Computed values

[rev-vdW-DF2] Mo3Si(2 1 0) slab (Pm-3n, #223), outer planes as cut: Mo/Si/Mo/Mo4Si at depths of 0.0/0.5/1.1/1.6 Å (remark: not checked against measurements): surface formation energy (at mid-range chemical potentials) = 2.9 J/m2, surface formation energy (Si-poor limit) = 2.9 J/m2, surface formation energy (Si-rich limit) = 2.9 J/m2
[r²SCAN+rVV10] La-substituted wurtzite Al0.75Sc0.25N (8.33% cation-site substitution), (0001) thin film under -2% biaxial strain, one quasirandom Al32Sc12La4N48 supercell, monodomain state (remark: this method missed its lab check): piezoelectric charge constant d33,f of a clamped film, perpendicular to the film plane = 7.26 pm/V
[ωB97X-D3(BJ)] gaseous SiF(NHMe)⁺, doublet, cation of: fluoro(methylamido)silicon: zero-point energy EZP = 1.588 eV, smallest harmonic wavenumber = 144 cm⁻¹, highest harmonic frequency = 3573 cm⁻¹
[DFT-r2SCAN] beta-Si3N4, Os_Si, μ_tot(q = +2) = 2 μB, μ_tot(q = +1) = 1 μB (remark: the spin is unsure; one charge would lose its carrier to a band; such values missed their lab check): effective mode energy in charge state +2, one-dimensional +2/+1 configuration coordinate = 61 meV, lattice relaxation energy in charge state +1, starting from the relaxed structure of charge state +2 = 0.50 eV, electron–phonon coupling strength (Huang–Rhys factor) in charge state +1, from the geometry of charge state +2 = 6.0, effective mode energy in charge state +1, one-dimensional +2/+1 configuration coordinate = 65 meV, 0 K emission peak width (FWHM) for capture of a CBM electron by the +2 charge state = 0.51 eV
[r²SCAN+rVV10] gallium and scandium co-doped monoclinic ZrO2 (P21/c) on 6.25% and 6.25% of cation sites respectively, with 3.12% of O sites vacant for charge compensation, cell and ions relaxed to zero stress, single Zr28Ga2Sc2O62 SQS cell: average low-frequency dielectric constant at constant strain = 19.6, ε_min^S (static, smallest principal value) = 16.8, second-largest principal static permittivity at constant strain = 20.3, largest eigenvalue of the static dielectric tensor at fixed strain = 21.6
[r²SCAN+rVV10] the 180° domain wall on (21-30) in wurtzite BN, an IDB* with a kink every 2½ cells, whose step moves those kinks, at -4% biaxial strain across the polar axis (remark: this method missed its lab check): excess length normal to the domain wall = 2 pm
[B2GP-PLYP-D3(BJ)//ωB97X-D3(BJ)] gas-phase ion-pair formation e⁻ + Ta(NtBu)F2 → TaF2⁻ + NtBu⁺ (rearranged) + e⁻ (remark: not checked against measurements; a ground state's spin is unsure): thermodynamic threshold energy at 0 K = 10.87 eV
[PBEsol on HSE06 geometries] Al2O3 on Ge(001), model's 2 Ge atoms bonded to three Ge and one H in the Ge in a stack (remark: atoms' shifts narrowly missed their lab check; one small model of the interface): mean initial-state Ge 2p binding energy shift relative to the average in the Ge interior = -0.37 eV, min. initial-state Ge 2p CLS (vs. Ge interior average) = -0.46 eV, maximum initial-state Ge 2p core-level shift relative to the mean line inside the Ge = -0.29 eV
[transition-state theory on optB88-vdW//r²SCAN+rVV10 (no better than guessing on published processes)] pristine W(110) compared to a-SiO2 with a surface OH density of 4.1 per nm², initial uptake of (cyclopentadienyl)tris(dimethylamido)hafnium after the inhibitor thiophene (100 Pa; a layer with a one-molecule gap in each cell wherever it stays), under 10 Pa of precursor (remark: r2SCAN+rVV10 missed its lab check on sticking probabilities; first steps on ideal surfaces, not a film's selectivity; one patch of a glass that a learned potential made; the slab has a lower form; this approach missed its lab check on selectivity; uptake on W(110) is rough): log10 of the ratio of the uptake rate on W(110) to that on SiO2 at 150 °C = 0.0, log10 of the ratio of the uptake rate on W(110) to that on SiO2 at 250 °C = -0.7, log10 of the ratio of the uptake rate on W(110) to that on SiO2 at 350 °C = -2.2
[LAK on r²SCAN geometries] a-GaZnO (Ga:Zn = 1:5), O atom (bonded to 1 Ga and 2 Zn; 3.54 Å from the defect) at an O vacancy holding two H (charge 0; as two H on metals; the missing O was bonded to 4 Zn; nearest metals Zn at 1.7 Å, Zn at 1.8 Å, Zn at 2.8 Å, Zn at 2.9 Å and Zn at 3.7 Å) (remark: such values missed their lab check; a learned potential made the glass; the sign means little, as η is near 1): ¹⁷O C_Q = -4.84 MHz
[DFT-r2SCAN] Mo3Al (Pm-3n), off-center H on Mo's site (remark: not checked against measurements): relative formation energy of H (most stable site = 0) under extreme Mo-rich conditions, at which a native defect forms at no energy cost = 2.84 eV, relative formation energy of H (most stable site = 0) under extreme Al-rich conditions, at which a native defect forms at no energy cost = 2.15 eV, formation energy relative to the most stable H site, at the midpoint of the chemical potential range = 2.49 eV
[DFT-r2SCAN] InSb (F-43m, #216), tensile axis ∥ [111], all other σij = 0: true tensile stress σ at ε = 1% = 0.72 GPa, true tensile stress σ at ε = 2.5% = 1.78 GPa, true tensile stress σ at ε = 5% = 3.46 GPa, true tensile stress σ at ε = 7.5% = 5.00 GPa, true tensile stress σ at ε = 10% = 6.29 GPa, true tensile stress σ at ε = 12.5% = 7.30 GPa
[DFT-r2SCAN] a-InGaZnO (In:Ga:Zn = 1:1:2), O atom (bonded to 2 In, 1 Ga and 1 Zn; 2.91 Å from the defect) at an O vacancy (charge +2; the missing O was bonded to 1 Ga and 2 Zn; nearest metals Zn at 1.9 Å, Zn at 2.1 Å, Ga at 2.6 Å, Ga at 3.1 Å and Zn at 3.2 Å) (remark: such values missed their lab check; a learned potential made the glass): ¹⁷O C_Q = 3.80 MHz, quadrupolar asymmetry = 0.48
[ωB97X-D3(BJ)] gaseous GaHF2, name: difluorohydridogallium: Ga-H internuclear distance = 1.533 Å, gallium–fluorine distance (centre to ligand) = 1.745 Å, angle F-Ga-F = 112 deg, θ(F–Ga–H) = 124 deg
[a mean-field microkinetic model on rev-vdW-DF2 (worse than guessing on published processes)] thermal ALD of CuAl2 on Al-terminated θ-CuAl2(001) from Cu(hfac)(vtms), then Al(C2H5)3, doses: 10 Pa for 2 s then 100 Pa for 10 s, with 5 s purges, hfac: hexafluoroacetylacetonate, vtms: vinyltrimethylsilane, SiC5H12 (remark: this model missed its lab check; the model has no sink for the precursor's carbon, so any that stays limits growth; saturation is unsure, as dense layers rebuild the surface; no growth of CuAl2, with solid Al2O3 favoured; that may be false, as this functional puts deposition too far uphill): net Al GPC at 100 °C = 0.00 atoms/nm², net Cu GPC at 100 °C = 0.00 atoms/nm²
[CCSD(T)//ωB97X-D3(BJ)] gaseous SeCl4, name: selenium tetrachloride: AEA = 3.57 eV
[rev-vdW-DF2] HF adsorbed on bare RuAl(110), coverage 1.00 per nm², reacted: split into F (on Al and Ru) and H (on Ru), 1 F-H bond opened (remark: the same calculation in r2SCAN+rVV10 missed its lab check; other products may be lower): energy change on reactive adsorption of the gas-phase molecule (negative if exothermic) = -1.54 eV
[HSE06-D3(BJ)//r²SCAN+rVV10] Si(110), with one H on each top Si atom, etch step (*Si)(*SiH)SiF2 + HF(g) + H2O(g) → (*Si)SiF3 + *SiH2 + H2O(g) (HF breaking the Si-Si chain bond, with H2O as the proton's relay; once the site has reacted with 1 HF), 1.25 nm² cell (remark: r2SCAN+rVV10 missed its lab check on barriers; a lower path may exist): activation barrier relative to the adsorbed reactants = 1.50 eV, TS energy relative to isolated reactants = 0.74 eV, reverse activation energy relative to the adsorbed products = 1.52 eV
[DFT-r2SCAN] YAG (Y3Al5O12) (Ia-3d), Ge on Al's site, on the 24d site with 4 O neighbours at a mean 1.77 Å (remark: this charge state isn't settled): QTAIM charge of the Ge atom with the defect in the +1 charge state = 2.43 e, QTAIM charge of the Ge atom with the defect in the -1 charge state = 1.31 e
[transition-state theory on r²SCAN+rVV10] amorphous SiO2 with 4.1 OH per nm², reaction [C4H12NSi]* + Mo(cht)(CO)3 → [C4H12NSi]Mo(cht)(CO)2* + CO (Mo(cht)(CO)3 = tricarbonyl(cycloheptatriene)molybdenum) at a full inhibitor layer of bis(dimethylamino)dimethylsilane (bound by SiMe2(NMe2)2 + H* → SiC4H12N* + C2H7N; 2.1 per nm²), less one molecule per cell,, 1.45 nm² cell, gas at 10 Pa (remark: not checked against measurements; a lower path may exist; from a constrained structure, not a true saddle; one patch of a glass that a learned potential made; the constraint may raise the top; the reference layer relaxed to a lower form; the slab has a lower form; with estimated vibrations): log10(A / s⁻¹) for the reaction from the adsorbed state at 250 °C = 12.6, base-10 logarithm of the unimolecular rate constant from the adsorbed state in s⁻¹ at 250 °C = -5.7
[rev-vdW-DF2//r²SCAN+rVV10] pristine (100) surface of TiN, reaction HfCp2Cl2 → C10H9Cl2Hf* + H* (by C-H scission, with the H going to the surface's N; HfCp2Cl2 = dichlorobis(cyclopentadienyl)hafnium), supercell area of 1.16 nm² (remark: r2SCAN+rVV10 missed its lab check on barriers): activation energy from the adsorbed state = 0.82 eV, ETS relative to the separated reactants = -0.21 eV
[scalar-relativistic MP2] two-atom system of uncharged Mg and Hf in free space, lowest state found, referenced to the free atoms (remark: not checked against measurements): interaction energy at a separation of 0.6 Å = 677.5 eV, interaction energy at a separation of 0.7 Å = 390.3 eV, interaction energy at a separation of 0.8 Å = 241.0 eV
[r²SCAN+rVV10] otherwise clean Ge(111)-2×2 with adatoms, reaction H* + H* → H2(g) (recombinative desorption) at an adatom and the nearest rest atom (Ge-H and Ge-H), surface supercell of 1.66 nm² (remark: other bonds change too): TS distance between the two H atoms that become bonded = 0.88 Å, R(Ge-H) in the transition-state geometry, shorter of the two bonds broken = 1.90 Å, TS bond length of the longer of the two Ge–H bonds that are cleaved = 2.00 Å, νi(TS), lower bound = 138 cm⁻¹
[optB88-vdW//rev-vdW-DF2] dissociation of SiI3N(C(CH3)(NCH3))(CH3)* into Me-amd* and SiI3* on Si-terminated NiSi2(111), Me-amd: N,N'-dimethylacetamidinate (remark: the same calculation in rev-vdW-DF2 missed its lab check; a lower, chelated state may have been missed; only an estimate, as no saddle converged; the top lies below the separated reactants or products): activation energy from the adsorbed reactant = -0.04 eV
[LAK on r²SCAN geometries] amorphous InGaZnO4 with a low mass density of 4.75 g cm⁻³, O atom (bonded to 2 In and 1 Ga; 3.12 Å from the defect) at an O vacancy (charge 0; the missing O was bonded to 1 In, 1 Ga and 1 Zn; nearest metals In at 1.7 Å, Ga at 1.7 Å, Zn at 2.4 Å, Ga at 3.0 Å and Zn at 3.7 Å) (remark: such values missed their lab check; a learned potential made the glass; the sign means little, as η is near 1): ¹⁷O C_Q = -4.56 MHz
[DFT-r2SCAN] amorphous In-Ga-Zn oxide (In:Ga:Zn = 4:1:1), In atom (neighbours O at 2.13, 2.22, 2.25, 2.27 and 2.36 Å; H at 1.91 Å; nearest metal Ga at 3.17 Å; 1.91 Å from the defect) at an O vacancy holding one H (charge +1; as H on metal; the missing O was bonded to 3 In and 1 Ga; nearest metals In at 2.1 Å, Ga at 2.2 Å, In at 2.3 Å, In at 2.7 Å and Zn at 3.0 Å) (remark: not checked against measurements; a learned potential made the glass; without the cell's charged background, about 0.2 eV higher per unit of positive charge; with the core hole its sign may differ): initial-state In 1s binding energy relative to the average for indium in the defect-free film = 0.76 eV, initial-state In 1s core-level binding energy shift relative to the same atom in the defect-free structure = 0.38 eV
[binary-encounter-Bethe (BEB) theory on Hartree-Fock orbitals with an ωB97M-V threshold] gaseous SnH(NH2)2, name: diamidohydridotin (remark: not checked against measurements): total electron-impact ionization cross section at the peak = 9.56 Å², electron energy at the peak of the ionisation cross section = 68 eV
[rev-vdW-DF2] decomposition of surface-bound MoOCl4 to surface-bound MoCl4 and O on Mo(321) with 10.8 coadsorbed H atoms per nm², A = 1.11 nm² (remark: this method missed its lab check on clean surfaces' barriers; the barrier may be too high, as the path starts above the reactants' lowest state; the layer rearranges into a higher form than its reference, and a lower one may exist; the clean surface's value is doubtful; further bonds break past the saddle): coverage-induced shift of the transition-state energy from its clean-surface value, both relative to the gas phase = 1.76 eV
[DFT-r2SCAN] a-InGaZnO (In:Ga:Zn = 3:2:1), O atom (bonded to 1 In, 1 Ga and 1 Zn; 2.63 Å from the defect) at an O vacancy holding two H (charge 0; as two H on metals; the missing O was bonded to 2 In, 1 Ga and 1 Zn; nearest metals Zn at 1.9 Å, Ga at 2.1 Å, In at 2.5 Å, In at 3.1 Å and In at 3.6 Å) (remark: not checked against measurements; a learned potential made the glass; with the core hole its sign may differ): initial-state O 1s binding energy relative to the average for oxygen in the defect-free film = -0.19 eV, initial-state O 1s core-level binding energy shift relative to the same atom in the defect-free structure = -0.07 eV
[r²SCAN molecular dynamics] uncovered W(100) substrate, one impact of a neutral 15 eV He atom, normal incidence, impact parameters 1.63 Å to top-layer W and 1.06 Å to W at depth 1.5 Å, slab at 0 K, depth measured from the topmost host atom, positive inward (remark: one trajectory, not a mean): projectile KE after 0.5 fs = 14.95 eV, projectile KE after 2.9 fs = 14.83 eV, projectile KE after 5.3 fs = 14.53 eV, projectile KE after 7.8 fs = 13.83 eV, projectile KE after 10.4 fs = 12.30 eV, projectile KE after 13.2 fs = 10.35 eV
[DFT-r2SCAN] excess hydrogen atom in a-Cu50Zr50, mean over cells, at the highest saddle of the easiest endless path (remark: a learned potential made the glass): distance from H to the nearest host atom = 1.86 Å, coordination number of H = 3.3
[DFT-HSE06] WO3 (P2_1/c, #14), Al_i, chemical potentials referenced to the elemental phases (remark: a lower state may be missing; not checked against measurements): defect formation enthalpy with the Fermi energy at midgap = -6.53 eV, equilibrium charge state for a mid-gap Fermi level = 3 e, formation energy E_f of the defect with charge +3 for a Fermi level at the top of the valence band = -11.18 eV, formation energy E_f of the defect with charge +2 for a Fermi level at the top of the valence band = -8.22 eV